DFT (r2SCAN) gives B1 Cu1 Hg1 Te4 Zn1 in I-4 an E_form of -0.13 eV per atom.
HSE06+D3(BJ) gives C8H6Te2 in P2_1/c an E_form of 0.23 eV per atom.
DFT (PBEsol) gives As1 Cr1 Mn1 in P4/nmm (remark: doubtful) an E_form of -0.09 eV per atom.
DFT (LDA) predicts that Ga1 Mo1 Pt1 in Cmmm (under uniaxial strain of +1% in the [100] direction) has a density of electronic states g(E) within roughly 0.2 eV on either side of the Fermi level of 0.610 states/eV per atom.
DFT (PBEsol) predicts that C1 Mg1 Zn1 in P4_222 has an E_form of 0.44 eV per atom.
OFR2 gives RuIr3 in Pm-3m a volume of 13.9 Å^3/atom.
DFT (PBEsol) gives Ca2 Cs1 K1 P2 in P4mm a wavenumber of the lowest-lying optical phonon at the Brillouin zone centre (negative if imaginary) of 50.30 1/cm, an average ε∞ of 5.838, a strong optical absorption onset E_onset at 10 μm⁻¹ of 2.204 eV, a power reflection coefficient at 589 nm of 30.23 %, an index of refraction at 589 nm of 3.412 and a k at 589 nm of 0.309.
DFT (r2SCAN) gives Mn6 N1 O1 in R-3 (remark: not the ground state; doubtful) a density of electronic states g(E) within roughly 0.2 eV on either side of the Fermi level of 1.421 states/eV per atom.
SOGGA gives Hf3Ir in Pm-3n (remark: without LO-TO splitting) an ω_max(Γ) of 218 1/cm.
DFT (r2SCAN) gives As1 Nb5 in Cmmm a D_calc of 8.581 g cm⁻³, an average nearest-neighbor distance of 2.803 Å, a length of lattice vector a of 4.459 Å, a b of 13.58 Å, a cell length c of 3.448 Å and an avg. NN distance at the As site (14 neighbors) of 3.001 Å.
r2SCAN+D3(BJ) gives As2 Ca3 La3 P1 S3 in Cm a hole effective mass (harmonic mean over directions) of 0.664 m_e.
hybrid DFT (HSE06) gives Ag1 In1 Se2 in P4_2/m an electron band mass of 0.42 m_e.